Computed values

MS2 predicts that NaMnH3 [Pm-3m] (+0.75% biaxial strain in the (111) plane) (remark: not the ground state) has a largest single-site spin moment (m_max) of 3.993 Bohr magnetons.
PET-OMat-S (machine-learned potential) predicts that CoFe3Ni7Pd [Pmm2, #25] has a frequency of the lowest Γ-point optical mode (negative values denote imaginary frequencies) of 107.2 cm^-1.
MACE-MPA-0 (machine-learned potential) gives a two-dimensional crystal of Bi2SeTe2 (biaxially strained in plane by +1.6%) a strain energy of 3.537 meV per atom and a mean in-plane stress (σxx + σyy)/2 (negative in compression) of 1.043 N/m.
DFT (r2SCAN) predicts that La2AgPb [P4/mmm] (at 6 GPa) has a Fermi velocity averaged over the Fermi surface of 3.913 10⁵ m/s.
DFT (LDA) predicts that TiNb2CN2 [P-6m2] has a DOS near EF (about ±0.2 eV) of 0.675 states/eV per atom.
PET-MAD-S 1.6 (machine-learned potential) predicts that ScGaAl2N4 [P2/m] has a cell volume per atom of 9.3 Å³ per atom.
GW (G0W0@PBE) gives lithium hydrosulfide [Ama2, #40] (applied [001]–[010] shear of +2.25%) a calculated band gap of 5.77 eV.
revPBE predicts that NbO6Pb2Zr [R3m, #160] has a DOS near EF (about ±0.2 eV) of 0.337 states/eV per atom.
PET-OMat-S (machine-learned potential) gives Cs3AlO3 [P21/c] (+1.5% shear strain between [100] and [010]) a strain energy of 0.108 meV per atom and a shearing stress of 0.100 GPa.
DFT (r2SCAN) gives K3MnO17Ti7 [Cm, #8] a largest single-site spin moment (m_max) of 3.700 Bohr magnetons.
PET-MAD-S 1.6 (machine-learned potential) predicts that Al3AsPSb [P3m1, #156] (external pressure of 6 GPa) (remark: without LO-TO splitting) has a highest Γ-point phonon frequency of 454 cm^-1.
DFT (PBE) predicts that NbTi3O8 [C2/m] (+2.4% uniaxial strain along [100], other dimensions held) (remark: doubtful) has a DOS near EF (about ±0.4 eV) of 0.357 states/eV per atom and a DOS spin polarization near EF of 25.04 %.
HSEsol gives a two-dimensional crystal of SSeZr a VBM depth below vacuum of 6.37 eV.
DFT (r2SCAN) predicts that BInP2 [P-3m1, #164] has a cell volume per atom of 17.3 Å³ per atom.
PET-OMat-S (machine-learned potential) gives CoFeLa2Si2 [P-4m2, #115] an elastic constant C44 of 32.87 GPa.
PET-OMAD-S (machine-learned potential) gives SnTiN2 [R-3m] a frequency of the lowest Γ-point optical mode (negative values denote imaginary frequencies) of -137.9 cm^-1.
DFT (LDA) gives NaInCl4 [P3m1] (remark: doubtful: the cell is unstable against strain in DFT) an elastic constant C11 of 29.41 GPa, an elastic constant C12 of 52.54 GPa, an elastic constant C13 of 20.86 GPa, an elastic constant C33 of 36.85 GPa and an elastic constant C44 of 13.95 GPa.
DFT (r2SCAN) gives a two-dimensional crystal of antimony selenide a VBM depth below vacuum of 5.67 eV.
r2SCAN+rVV10 gives CdTiSb2 [R3m] (remark: doubtful: it includes the strain energy of another functional's geometry) a formation energy of 0.09 eV per atom.
DFT (PBEsol) gives BaN8Si6 [Imm2, #44] a cell volume per atom of 12.0 Å³ per atom.
DFT (LDA) gives Cu4Ge2Hf3 [P-62m, #189] a formation energy of -0.50 eV per atom.
DFT (LDA) predicts that cubic mercury telluride [F-43m, #216] (uniaxially strained by -1.6% along [110]) has a strain energy of 1.077 meV per atom and an applied uniaxial stress (σ > 0 for tension) of -0.652 GPa.
DFT (LDA) predicts that Hg2Cd2SeTe3 [Pmmm] has a cell volume per atom of 25.6 Å³ per atom.
vdW-DF-cx gives pyrochlore indium germanate a calculated band gap of 1.09 eV. As measured, In2Ge2O7 (C2/m) has a band gap of 4.43 eV.